DFT results

- TaN(100) (cubic, clean, distorted), surface Ta atom (bonded to 5 N, and to O of the adsorbate; 0.1 Å below the adsorbate-free surface's top heavy atom) beside reacted N2O (split into N2 (on Ta) and O (on Ta)), surface concentration Γ = 0.65 nm⁻²: PBEsol ΔSCF on r²SCAN+rVV10 geometries (remark: its lab check passed, but had no case like this; the thin slab distorts; the surface is metastable, as it has a lower form; the slab is probably too thin, so it may be 0.4 eV off; other products may be lower) Ta 4f7/2 chemical shift referenced to the substrate's own Ta 4f7/2 line 0.46 eV